| Formula | Space group | Functional | Result |
|---|---|---|---|
| LiCo₂GaSe₄ | I4̄2m | WC | net magnetic moment 0.00 μB per atom |
| Sr₄In₆O₁₂Te | I4̄3m | DFT-PBEsol | shear modulus (Hill average) 10.73 GPa; Young's modulus (Hill average) 30.44 GPa; elastic constant C11 70.39 GPa; elastic constant C12 58.52 GPa; elastic constant C44 15.93 GPa |